Simulation summary

Formula  Symmetry  Theory  Shear modulus G [GPa]  Tensile modulus [GPa]
LiCdAlP₂  I2₁2₁2₁, #24  r²SCAN  45  111